Simulation summary

Compound  Symmetry  System  Functional  Remark  Result
K<sub>2</sub>Mg<sub>2</sub>AsBi  P4mm, #99  Cu substitutional on Mg, 1 out of 8  r2SCAN+rVV10  doubtful  net spin moment of the cell 0.331 μB; largest spin moment on one atom 0.036 μB
Ti-Ni-Cu-Al compound TiNi<sub>2</sub>CuAl<sub>2</sub>  Amm2, #38  (010) surface plane, 8.5 Å thick  HSE06  -  work function 4.53 eV
ordered In<sub>0.75</sub>Al<sub>0.25</sub>Sb  Amm2, #38  neutral Al antisite on the In site (site 2 of 2), 32-atom host supercell  HSE06  -  computed widest gap near the Fermi level 0.727 eV; computed gap between filled and empty levels 0.727 eV
Pb<sub>4</sub>GeTe<sub>5</sub>  I4, #79  -  AM05  doubtful: it includes the strain energy of another functional's geometry  formation energy -0.32 eV per atom
Y<sub>2</sub>PtSi<sub>3</sub> (yttrium platinum silicide)  Fmmm, #69  neutral Pt monovacancy, 24-atom host supercell  r2SCAN  -  mean outward shift of the defect site's first shell of neighbours -0.118 Å; largest shift of a host atom 0.127 Å
LiLuSTe  P3m1  (11-20) surface, 8.2 Å film  r2SCAN  -  electron affinity 2.86 eV
Sn<sub>3</sub>Ge<sub>4</sub>S<sub>3</sub>Se<sub>4</sub>  Cm, #8  Al substitutional on Ge (site 2 of 4), 1 out of 12  PBEsol  -  lattice constant a 6.945 Å; lattice constant b 3.957 Å; lattice constant c 23.05 Å; mean distance from the doped site to its 6 nearest neighbours 2.653 Å; change in volume per atom -0.865 %
Ti-Au-Al compound TiAuAl  P6<sub>3</sub>/mmc, #194  (11-20) surface plane, 4.4 Å thick  LDA  -  work function 4.84 eV